First-principles data

With PBEsol+D3(BJ)-ATM, we obtain for CuAlCl4 [C2] a maximum phonon frequency at Γ (simulation cell) of 494.7 1/cm.

With DFT (r2SCAN), we obtain for Ga4AlP3NSb [Cm] a maximum phonon frequency at Γ (simulation cell) of 668.7 1/cm.